| Formula | Space group | Theory | Largest atomic moment [μB] | Magnetisation [T] | Size of the spin polarisation at Fermi level [%] | Lead of parallel spins over the best other order [meV per magnetic atom] |
|---|---|---|---|---|---|---|
| Sc3MnC3 | Cmcm | DFT (r2SCAN) | 1.09 | 0.00 | 0.00 | -40 |